Simulation summary

formula, case, theory, remark, stable charge across the gap of GaAs [e]
"regular As-As bond + F, near the Al₂O₃/GaAs(001) interface, As-terminated", "depth 1.0 Å in the GaAs, upper As-terminated (001) face against Al₂O₃, interface 1", HISS, one site in one model; shallow levels aren't counted; the passivant doesn't stay bonded at the defect; the defect moves or rebonds away from this site; includes a wider rearrangement of the stack, -1